r²SCAN+rVV10 run on Y2ZrSe5 (Cmcm) finished: electron mass parallel to the a-axis = 0.62 mₑ, electron effective mass along [010] = 1.6 mₑ, electron effective mass m_e* along the c direction = 2.1 mₑ
r²SCAN run on KDy(SeO4)2 (P-3) finished: effective mass of conduction electrons within the a–b plane = 0.58 mₑ, electron effective mass m_e* along the c direction = 0.68 mₑ
r²SCAN+U run on Ca(VO)2(PO4)2·4H2O (P1) finished: electron effective mass m_e* (6° off the b-axis) = 8.4 mₑ, m_e* (6° from [100]) = 10 mₑ
r²SCAN+rVV10 run on Rb4AuBrCl2 (I4/mmm) finished: effective mass of conduction electrons within the a–b plane = 0.61 mₑ, electron effective mass m_e* along the c direction = 11 mₑ
r²SCAN run on Ag2TaV2Se6 (C2/m) finished: electron effective mass at 7° from the normal to the bc plane = 1.9 mₑ, electron effective mass along [010] = 3.2 mₑ, electron mass 7° off the c-axis = 6.3 mₑ
r²SCAN run on Cs2KPuO5 (Immm) finished: electron mass parallel to the a-axis = 2.0 mₑ, electron effective mass along [010] = 23 mₑ
r²SCAN+rVV10 run on C4H14MnN8O6 (P-1) finished: m_e* (16° from [1−10]) = 2.6 mₑ, m_e* (20° from [110]) = 14 mₑ, electron mass 5° off the c-axis = 23 mₑ
r²SCAN+rVV10 run on Li3NpBr8 (C2/m) finished: electron effective mass along [010] = 2.8 mₑ, m_e* (4° from [100]) = 13 mₑ
r²SCAN+rVV10 run on C15H11IO2S (P-1) finished: electron effective mass at 14° from the normal to the bc plane = 3.2 mₑ, m_e* (18° from [011]) = 4.7 mₑ, electron effective mass m_e* (20° off the b-axis) = 13 mₑ
r²SCAN run on Be2(BO3)F (R-3c) finished: effective mass of conduction electrons within the a–b plane = 0.70 mₑ, electron effective mass m_e* along the c direction = 0.49 mₑ
r²SCAN run on Ba2SrTeO6 (R-3) finished: effective mass of conduction electrons within the a–b plane = 0.50 mₑ, electron effective mass m_e* along the c direction = 0.49 mₑ
r²SCAN+rVV10 run on DyPaSe4 (C2/m) finished: electron effective mass along [010] = 2.9 mₑ, electron mass 2° off the c-axis = 7.6 mₑ